Compound & Space group & System & Method & Remark & Result \\
\hline
Be2Sn2As3P & C2 & Cr on Sn's site & r2SCAN with HSE06 band edges & - & zero phonon line (electron capture at charge 0) 0.71 eV; relaxation energy (electron capture at charge 0) 0.19 eV; mean phonon energy (electron capture at charge 0) 34 meV; lower bound on the Huang Rhys factor (electron capture at charge 0) 5.5; classical barrier to nonradiative capture (electron capture at charge 0) 0.36 eV; emission peak if radiative (electron capture at charge 0) 0.52 eV \\
CuLuS3Sr & Cmcm & substitutional F impurity at the S site (F_{S}), 8f (0, 0.37, 0.56) & r2SCAN with HSE06 band edges & - & transition level above valence band (+1/0) 2.23 eV; transition level below conduction band (+1/0) 0.04 eV \\
C14H16Ag2F6N6O8S2(100) surface & C2/m & 2 H termination above 2 C and ON2, from the bulk band edges & r2SCAN+rVV10 & - & ionization energy 4.3 eV \\
InNa3Se6Tm2 & C2/m & substitutional N impurity at the Se site (N_{Se}), 4i, frac. coords. 0.25 0 0.73, growth conditions minimizing the defect's E_form & r2SCAN+rVV10 with HSE06 band edges & - & formation energy with Fermi level at valence band top (charge +1) 2.78 eV; formation energy with Fermi level at valence band top (charge 0) 2.98 eV; formation energy with Fermi level at valence band top (charge -1) 3.42 eV \\
Cu2Zn0.5Co0.5GeS4 & I-42m & random solid solution & r2SCAN & - & energy of formation -0.5 eV/atom \\
MoTe2 & P21/m & - & r2SCAN+rVV10 & - & nearest neighbours (Mo–Te) 2.70 Å \\
Ga(NH3)F3 & Aem2 & (100) surface, ending in half a plane of F over H2F & r2SCAN+rVV10 & - & outer atoms move out from slab middle (F) -0.13 Å \\
As2SO6 & P21212 & Ge on As's site & DD-RSH-CAM & further charges may be stable & transition level above valence band (+1/-1) 2.98 eV; transition level below conduction band (+1/-1) 4.48 eV \\
Ir3Mg2Sb & P-3m1 & interchange of one Mg atom and one Sb atom, charge: 0 & r2SCAN & - & energy to exchange two nearby atoms 0.69 eV \\
CdS & P63mc & S on Cd's site, site 2b at 1/3 2/3 0.17 & HSE06 & - & transition level above valence band (+2/+1) 0.29 eV; transition level below conduction band (+2/+1) 1.88 eV; transition level above valence band (+1/0) 0.84 eV; transition level below conduction band (+1/0) 1.33 eV; transition level above valence band (0/-1) 1.85 eV; transition level below conduction band (0/-1) 0.32 eV \\
ZnSe0.964O0.036 & P63mc & random alloy & HSE06 & - & calculated band gap 2.2 eV \\
orthorhombic GeN2Zn & - & - & r2SCAN & - & energy above hull 0.0 meV/atom; cohesive energy 4.07 eV/atom; density 6.07 g/cm³ \\